Calculated properties

According to SevenNet-0 (machine-learned potential), the alpha-PbO2-type tin(IV) oxide(001) surface (Pbcn) (7.9 Å slab) has a surface energy σ of 1.33 J m-2. According to DFT-PBEsol, a sheet of NbW2S6 has an electronic DOS in a window of about ±0.4 eV centered on the Fermi energy of 0.335 states/eV per atom. At the rev-vdW-DF2 level, a 2D form of monoclinic ZrSn₂Se₆ (zirconium tin selenide) (C2/m) (number of layers: 1) shows a mean distance to the closest neighbouring atom of 2.714 Å, a thickness between the outermost atoms of 3.236 Å, a cell length a of 3.820 Å and a cell parameter along the b axis of 19.98 Å. At the DFT-PBE level, the B27 titanium monosilicide(001) surface (5.0 Å slab) shows an electronic DOS in a window of about ±0.2 eV centered on the Fermi energy of 1.231 states/eV per atom. According to DFT (LDA), the neutral V_{W} defect in orthorhombic ordered W₀.₅Mo₀.₅N (Pmm2) (periodic cell with 32 atoms) has an electronic DOS in a window of about ±0.4 eV centered on the Fermi energy of 0.435 states/eV per atom. At the HSE06@PBE level, the orthorhombic CsO₃Cl(100) surface (Pmn2₁) (9.8 Å slab) shows an E_vac − E_VBM of 7.34 eV. According to DFT-HSE06, a slab model of the (100) surface of ordered Zr₀.₅Ti₀.₅O₂ (film thickness ~8 Å) has a computed E_gap of 4.53 eV. According to PBE+D3, a slab model of the (110) surface of Ca (calcium metal) (thickness of about 14 Å, with substitution of the outermost Ca by Ba) has a work function Φ of 2.14 eV. According to DFT-PBE, the Ta_{V} defect in C15 HfV₂ (Fd3̄m) (1 of 16 replaced) has a cell length a of 7.358 Å, a ⟨dNN⟩ (dopant site, 6-fold coordination) of 2.696 Å and a relative variation of the volume per atom of 1.618 %. At the DFT (LDA) level, the orthorhombic CsRbSiBrI₅(010) surface (Imm2) (15.9 Å slab) shows an EA of 5.53 eV. At the DFT (LDA) level, a 2D form of trigonal HfSSe (P3m1) (number of layers: 1) (remark: doubtful) shows an E_vac − E_VBM of 5.78 eV. According to PET-OMat-S+D3(BJ) (machine-learned potential), monoclinic Bi₂InSbTe₆ (Cm) (remark: without LO-TO splitting) has an ω_max(Γ) of 149 1/cm. At the DFT-PBEsol level, the neutral Oᵢ defect in tetragonal ordered Ge₂.₅Si₀.₅N₄ (I4̄) (periodic cell with 28 atoms) shows a largest atomic shift in the host crystal of 0.604 Å. At the DFT-PBE level, Zn2InGaAl2O8 (C2/m) (remark: doubtful: it includes the strain energy of another functional's geometry) shows a heat of formation of -2.05 eV atom⁻¹. At the DFT-PBE level, rhombohedral Hf₅Al₂C₃ (hafnium aluminum carbide) (R3̄m) shows an electronic DOS in a window of about ±0.4 eV centered on the Fermi energy of 0.286 states/eV per atom. According to WC, a neutral Se vacancy (next to 3 Ta) in MoTaS2Se2 (P3m1) (24-atom cell, from the pure elements) (remark: doubtful: it includes the strain energy of another functional's geometry) has a formation energy E_f of 2.36 eV. At the DFT-PBE level, the Fe_{Ru} defect in tetragonal Ru₂ZnSi (ruthenium zinc silicide) (P4/mmm) (6.25% Fe doping) shows an electronic DOS in a window of about ±0.4 eV centered on the Fermi energy of 0.701 states/eV per atom, a spin polarization around the Fermi energy of -10.07 %, a net magnetic moment of the simulation cell (spin only) of 3.245 μ_B and a largest on-site spin moment of 2.327 μ_B. At the DFT-PBEsol level, cubic ordered ZnSe₀.₇₅S₀.₂₅ (P4̄3m) shows an atomic volume of 21.6 Å³/atom. At the DFT (LDA) level, Bi substituting for Se in Mo2S3Se (P-3m1) (1 in 6) (remark: doubtful) shows a net magnetic moment of the simulation cell (spin only) of 0.458 μ_B and a largest on-site spin moment of 0.067 μ_B. At the DFT-r2SCAN level, SrCaTi2O6 (I-42m) shows a heat of formation of -3.44 eV atom⁻¹. According to PBE+D3(BJ), the As_{Se} defect (next to 3 Mo) in trigonal ordered Mo₀.₅W₀.₅S₁.₅Se₀.₅ (P3m1) (1 of 6 replaced) has a cell length a of 3.183 Å, a lattice parameter c of 24.32 Å, a ⟨dNN⟩ (dopant site, 3-fold coordination) of 2.543 Å and a relative variation of the volume per atom of -0.598 %. At the DFT-PBEsol level, the (100) surface of Sc2In2AlN5 (C2/m) (9.1 Å film) shows a surface energy σ of 2.63 J m-2. At the DFT-PBEsol level, the (001) surface of orthorhombic AlW₂ intermetallic (Fmmm) (19.6 Å slab) shows a surface energy σ of 3.90 J m-2. At the DFT-PBE level, the trigonal ordered GaP₀.₅Sb₀.₅(112̄0) surface (P3m1) (6.2 Å slab) shows a mean distance to the closest neighbouring atom of 2.440 Å, a film thickness measured between the outermost atomic centers of 4.915 Å and a shortest nearest-neighbor distance of 2.335 Å.